Simulation summary

formula  case  method  r(Nb–Cl) for the bond being broken [Å]  bond order (Mayer) of the Nb–Cl bond undergoing cleavage  r(H–O) for the bond being broken [Å]  bond order (Mayer) of the H–O bond undergoing cleavage  length of the developing niobium–oxygen bond [Å]  Nb–O Mayer bond order (forming bond)
transition state for the protolysis reaction NbCl5 + CH3C(O)OH → Nb(CH3C(O)O)Cl4 + HCl in the gas phase  on the S = 0 spin surface  ωB97X-D3(BJ)  2.87  0.36  4.02  0.00  1.87  1.03